First-principles data

B3LYP gives ZrAl7Cu8O16 (#166) an E_f of -2.30 eV/atom.
DFT-HSE06 gives HgNa2Te2 (#72) a calculated VBM–CBM gap of 1.21 eV.
DFT-r2SCAN gives Re3B (Cmcm) an E_f of -0.22 eV/atom.
DFT-r2SCAN gives ZrMoO4 (P-1) a volume per atom of 11.5 Å³/atom.